Simulation summary

| compound | symmetry | case | theory | remark | electron effective mass [m_e] |
|---|---|---|---|---|---|
| Al4PAs3 | R3m, #160 | - | LDA | - | 0.31 |
| Ge4S2SeTe | Pm, #6 | ε_biax = -1% in the (001) plane | rSCAN | doubtful | 0.25 |
| Sc3In2AlN6 | P3m1 | -0.75% biaxial strain in the (0001) plane | PBEsol | - | 0.37 |
| Al2BN3 | P3m1, #156 | external pressure of 2 GPa | vdW-DF-cx | doubtful | 0.67 |